DFT results

PBEsol gives HfO₆SnSr₂ (P4/mmm) (remark: doubtful) a hole mass (harmonic mean over directions) of 1.322 m_e.
PBE predicts that AuInSSe (R3m) has a lattice constant a of 3.950 Å, a lattice constant c of 19.03 Å, a density of 8.193 g/cm³ and a mean distance to the nearest neighbour of 2.749 Å.
HSE06 gives an atomically thin sheet of Br₆GdY a calculated band gap of 5.4 eV.
PBE+U predicts that Zn2VAsO7 (C2/m) (C2/m order with 100% unlike pairs) (remark: doubtful: it includes the strain energy of another functional's geometry) has an energy relative to the Cm order of 1.982 meV/atom.